Computed values

| Compound | Symmetry | Method | Remark | K/G | Longitudinal speed of sound [km s⁻¹] | Shear sound velocity [km s⁻¹] | Average speed of sound [km s⁻¹] | Debye temperature [K] | Minimum lattice thermal conductivity [W/(m·K)] |
|---|---|---|---|---|---|---|---|---|---|
| tetragonal Mg2TiPt9 | P4/mmm | DFT-r2SCAN | metallic, and in good metals electrons carry most of the heat | 2.24 | 4.56 | 2.41 | 2.70 | 325 | 0.86 |
| monoclinic Y3AuGa3 | C2/m | DFT-r2SCAN | metallic, and in good metals electrons carry most of the heat | 1.61 | 4.59 | 2.68 | 2.97 | 313 | 0.70 |
| orthorhombic ScTaC | Pmmn | DFT-r2SCAN | metallic, and in good metals electrons carry most of the heat | 1.57 | 5.41 | 3.17 | 3.52 | 421 | 1.1 |
| rhombohedral Ag6TaF12 | R-3 | DFT-r2SCAN | metallic, and in good metals electrons carry most of the heat | 9.73 | 2.94 | 0.88 | 1.01 | 119 | 0.41 |
| tetragonal NiRhPdPt | I-4m2 | DFT-r2SCAN | metallic, and in good metals electrons carry most of the heat | 2.36 | 5.00 | 2.60 | 2.91 | 361 | 0.98 |
| rhombohedral Na2Fe3Cl8 | R-3 | r²SCAN+U | - | 2.44 | 3.99 | 2.05 | 2.30 | 240 | 0.55 |
| La2Ni4CuGe3 | P-4m2 | DFT-r2SCAN | metallic, and in good metals electrons carry most of the heat | 3.17 | 4.68 | 2.21 | 2.48 | 289 | 0.77 |
| Mg2GaPN4 | Pmn21 | DFT-r2SCAN | - | 1.89 | 8.66 | 4.83 | 5.37 | 720 | 2.1 |